Calculated properties

Crystal & Symmetry & Case & Method & Remark & Result \\
\hline
the reaction Mo((CH3)3CN)2(N(CH3)2)2* → Mo(CH3C(CH2)(CH3)N)((CH3)3CN)(N(CH3)2)2* + H* on Mo(321) precovered with 5.4 Si per nm² & - & 1.67 nm² cell & r²SCAN+rVV10//rev-vdW-DF2 & the same calculation in rev-vdW-DF2 missed its lab check on clean surfaces' barriers & activation barrier from the adsorbed reactant 0.80 eV; energy of the transition state relative to the gas-phase reactant -2.55 eV \\
Al₂O₃(0001) (α phase, clean surface) & - & W atom (in Cl2OW; bonded to O and 2 Cl, and to 2 O of the surface) of reacted WOCl4 (split into Cl2OW (on Al and O) and 2 × Cl (on Al)), at a coverage of 0.73/nm² & r²SCAN on r²SCAN+rVV10 geometries & other products may be lower; less sure, as electrons probably drifted into a level that the hole pulls down & Bader charge of W (with the core hole, counting its charge) 2.52 e; adsorbate's gain of Bader electrons with the core hole (which overstates the charge transfer) 0.55 \\
amorphous In-Zn oxide (In:Zn = 1:3) & - & O atom (bonded to 1 In and 3 Zn; 3.67 Å from the defect) at interstitial H (charge +1; as a hydroxyl; nearest metals Zn at 2.4 Å, Zn at 2.4 Å, Zn at 2.5 Å, Zn at 2.5 Å and In at 3.0 Å) & HSE06 on r²SCAN geometries & such values missed their lab check; a learned potential made the glass; includes a lasting rearrangement of the glass & quadrupole coupling C_Q of ¹⁷O -1.42 MHz \\
surface decomposition of CH₃CH₂CH₂CH₂* to CH₃CH₂CH₂CH* + H* on the Al termination of Ni₂Al₃(10-11) & - & - & r²SCAN+rVV10//rev-vdW-DF2 & not checked against measurements & reaction energy (each species adsorbed separately) 0.02 eV \\
adsorption system SiH₃OC(CH₃)(CHC(CH₃)(O)) on iridium (100) & - & - & rev-vdW-DF2 & this method missed its lab check; a lower, chelated state may have been missed & adsorption energy (negative if bound) -2.09 eV; formation energy (against CH4(g), H2O(g), SiH4(g) and H2(g)) 3.06 eV \\
amorphous oxide with a metal composition of In:Ga:Zn = 1:3:6 & - & O atom (bonded to 2 Ga and 1 Zn; 2.89 Å from the defect) at an O vacancy holding two H (charge 0; as two H on metals; the missing O was bonded to 2 Ga and 1 Zn; nearest metals Ga at 1.8 Å, Ga at 1.9 Å, Zn at 2.5 Å, Ga at 2.6 Å and Zn at 3.2 Å) & r2SCAN meta-GGA & such values missed their lab check; a learned potential made the glass & quadrupole coupling C_Q of ¹⁷O 5.13 MHz; field-gradient asymmetry η 0.71 \\
4H-SiC(0001) with one OH on every top-layer Si atom & - & ordered monolayer of the aminosilane C15H35NSi (O-H* + R-SiMe2(NMe2) → O-SiMe2R* + HNMe2, R = undecyl), 1-molecule cell, 2.44 molecules/nm² & rev-vdW-DF2 & this kind of calculation missed its lab check; on the hexagonally stacked one of this polytype's two terraces & monolayer thickness (from the uncoated surface's top atom to the molecules', not counting H) 8.8 Å \\
Si2N2O & Cmc21 & interstitial W, in the lowest form on its migration path & DFT (PBEsol) & the supercell may bias an open shell's anisotropy; not checked against measurements & lowest principal value of the elastic dipole (positive if it expands the crystal) (charge +2, Fermi level at the valence band top) -13.0 eV; middle principal value of the elastic dipole (positive if it expands the crystal) (charge +2, Fermi level at the valence band top) -4.1 eV; highest principal value of the elastic dipole (positive if it expands the crystal) (charge +2, Fermi level at the valence band top) 4.1 eV \\
GaN(000-1)-(2×2)-Ga_ad, clean surface & - & reaction NH2N(CH3)2(g) → NH2* + N(CH3)2* (dissociative adsorption; NH2 goes to the N rest atom and N(CH3)2 to the Ga adatom) at an adatom and the nearest rest atom (bare Ga and bare N), 1.05 nm² surface cell & rev-vdW-DF2//r²SCAN+rVV10 & r2SCAN+rVV10 missed its lab check on barriers & activation barrier (from the adsorbed state) 1.35 eV; transition-state energy (relative to the separated reactants) -0.45 eV; reverse barrier 1.90 eV \\
h-BN & P6₃/mmc & Be–Si defect pair (BeB–SiB), at the measured lattice, charge +1, spin 1/2, about C1 symmetry, nucleus: N with 3 B at 1.43 to 1.46 Å, 2.44 Å from the atom with the most spin & HSE06 hybrid DFT & - & principal ¹⁴N hyperfine value (smallest in size) -0.46 MHz; principal ¹⁴N hyperfine value (middle in size) -0.96 MHz; principal ¹⁴N hyperfine value (largest in size) 7.06 MHz; core-polarization part of the isotropic ¹⁴N hyperfine coupling -2.72 MHz \\
bare rutile GeO2(110) & - & etch step *GeCl2 + HCl(g) → *GeCl2-Cl + H (on 1 O) (HCl splitting its H-Cl bond; once the site has reacted with 2 HCl), 1.07 nm² cell & HSE06-D3(BJ)//r²SCAN+rVV10 & not checked against measurements; other bonds change too; sensitive to the slab's thickness & reverse barrier 1.60 eV \\
a-SiO₂ functionalized with OH at 4.1 groups/nm² & - & Si atom (in a molecule with no bond to the surface; bonded to F and 3 C) of intact adsorbed SiMe3F, at a coverage of 0.69/nm² & r²SCAN+rVV10 & one small patch, and a learned potential made the glass; the surface is metastable, as it has a lower form & bond length Si-F 1.65 Å; bond length Si-C 1.85 Å; height above the adsorbate-free surface's top heavy atom -0.3 Å \\
Si(001) with an overlayer of Si₃N₄ & - & Si atom (bonded to 1 H at 1.43 Å and 3 N at 1.71 to 1.76 Å; bonded to the added H; 3.6 Å into the amorphous Si3N4 from the interface) at interstitial H (charge -1; 4.6 Å into the amorphous Si3N4 from the interface) in a stack & PBEsol ΔSCF on HSE06 geometries & atoms' shifts narrowly missed their lab check; one small model of the interface; the frozen core made Si's shifts 12% too large in test molecules & core-level Si 2p binding-energy shift (relative to the same atom without the defect) -1.26 eV; initial-state part of the Si 2p shift (relative to the same atom without the defect) -1.25 eV; final-state (screening) part of the Si 2p shift (relative to the same atom without the defect) -0.01 eV \\
Hf1 O4 Zr1 & Pc & Si–vacancy defect pair (SiHf–VO), polar orthorhombic phase, Hf and Zr in alternate (001) planes, charge +1, spin 1/2, on the O site with 2 Hf and 2 Zr at a mean 2.19 Å, about C1 symmetry, nucleus: O with 2 Zr at 2.03 to 2.18 Å and 1 Hf at 2.09 Å, 3.5 Å from the atom with the most spin & DD-PBE0 on HSE06 geometries & this charge is never the stable one & isotropic ¹⁷O hyperfine coupling a -5.38 MHz; axial ¹⁷O hyperfine coupling b (A∥ = a + 2b) -2.58 MHz; quadrupole coupling eQVzz/h of ¹⁷O 1.82 MHz; net spin on the atom (in its Voronoi cell) 0.031 electrons \\
Cl adatom (on S face) on free-standing Janus 2H-MoSSe monolayer & - & - & HSE06 hybrid DFT & such values missed their lab check & transition level above valence band (+1/0) 0.69 eV; transition level below conduction band (+1/0) 1.41 eV; transition level relative to the vacuum level (+1/0) -5.37 eV; transition level above valence band (0/-1) 1.55 eV; transition level below conduction band (0/-1) 0.56 eV; transition level relative to the vacuum level (0/-1) -4.52 eV \\
amorphous ternary oxide containing indium and zinc in a mole ratio of 1 to 2 & - & O atom (bonded to 1 In and 3 Zn at 1.99 to 2.17 Å), sample 7, generated by quenching, no defect introduced & LAK on r²SCAN geometries & such values missed their lab check; a learned potential made the glass; the sign means little, as η is near 1 & quadrupole coupling C_Q of ¹⁷O -3.02 MHz \\
amorphous ternary oxide containing indium and gallium in a mole ratio of 1 to 5 & - & O atom (bonded to 3 Ga; 1.97 Å from the defect) at an O vacancy (charge +2; the missing O was bonded to 3 Ga; nearest metals Ga at 1.8 Å, Ga at 2.0 Å, Ga at 2.3 Å, Ga at 2.5 Å and Ga at 3.2 Å) & r2SCAN meta-GGA & such values missed their lab check; a learned potential made the glass; includes a lasting rearrangement of the glass & quadrupole coupling C_Q of ¹⁷O -4.14 MHz; field-gradient asymmetry η 0.83 \\
Al3 V1 & I4/mmm & (101)-oriented surface, D022, 1×1 relaxed slab of 17.0 Å, cleavage between layers separated by 0.85 Å, both surfaces terminated by Al, values for a single face, Al site lying 1.74 Å under the outermost atom & r2SCAN meta-GGA & r2SCAN probably overstates the clean faces' magnetism & outward displacement from the bulk site 0.09 Å; lateral displacement from the bulk site 0.03 Å; Bader charge -0.14 e; shortest Al-Al distance 2.69 Å; atomic magnetic moment 0.05 μB \\
β-Ga2O3 & C2/m & Ca on Ga's site next to Sn on Ga's site, charge 0, on the Ga site with 6 O at 1.94 to 2.07 Å, atom: O with 2 Ga at 1.87 to 2.07 Å, 1 Sn at 2.07 Å and 1 Ca at 2.30 Å, 2.1 Å from the defect & r2SCAN meta-GGA & - & Bader charge of O (ground state) -1.33 e; change in the Bader charge of O (from the perfect crystal) -0.02 e \\
O diffusion along the Σ5 (001) twist grain boundary in bcc W & - & - & RPBE & the same calculation in r2SCAN missed its lab check & migration barrier of the interstitial O (along [310]) 0.86 eV; migration barrier of the interstitial O (along [-130]) 0.86 eV \\
F/Si₀.₅Ge₀.₅(100)-(2×1) at a coverage of one F on each dimer atom & - & etch step H(g) → H (on the site's neighbour Ge), with the surface's Ge-Ge parted (the first reaction of H• near the Ge-Ge back bond of (*Ge)(*Si)(*SiF)GeF), near the site: one Ge that starts bonded to Si at 2.37, Ge at 2.43, Ge at 2.45 and Ge at 2.45 Å, 1.22 nm² cell & r²SCAN+rVV10 & not checked against measurements; one random arrangement of the alloy & reaction energy (from the separated reactants to the product) -1.09 eV \\
H-saturated Si(100)-2×1 (two H per dimer, one on each Si) & - & gain peak (mostly the antisymmetric C-H stretch of CH3 bonded to C) in the infrared difference spectrum (after less before, reacting groups only, field normal to the surface, 20 cm-1 line width) of the step Si-H* + Mo(NtBu)2(NMe2)2 → Si-Mo(NtBu)2(NMe2)* + HNMe2, cell area 1.2 nm² & r²SCAN+rVV10 & the product may have lower forms & harmonic wavenumber 3101 cm-1 \\
Si DB backed by three C atoms near the 4H-SiC(1-100)/SiO₂ interface & - & 0.2 Å into the 4H-SiC from interface 1, total charge 0, reaction: Si• + H2O → Si-OH + H & RPBE & one path at one site in one model; not checked against measurements & forward barrier 1.25 eV \\
C on Si's site near the interface of pseudomorphic Si0.75Ge0.25 on Si(001) & - & interface 1, 2.1 Å into Si₀.₇₅Ge₀.₂₅, 4×Si coordination & HSE06 hybrid DFT & one site in one model & net spin moment (charge state 0) 0.00 μB; length of the C atom's shortest bond, to Si (charge state 0) 2.002 Å; intrinsic atomic orbital (IAO) charge of the C atom (charge state 0) -0.81 e \\